## Hf2WAl3 intermetallic [R-3m]
r2SCAN meta-GGA results
bulk resistivity at room temperature: 30.5 μΩ-cm

## CrGeF6 [P-1], lattice parameters set to CuGeF6 values
DFT (PBEsol) results
largest local magnetic moment (spin contribution): 3.229 Bohr magnetons

## ordered In0.5Al0.5P0.25Sb0.75 [P-4m2]
DFT-LDA results
hole eff. mass (directional harmonic avg.): 0.113 m0

## CoNiB2 (cobalt nickel boride) [Amm2], under 4 GPa pressure
HSE12s results
DOS within ~0.2 eV of E_F: 0.299 states/eV per atom
mean Fermi velocity ⟨v_F⟩: 5.583 10⁵ m/s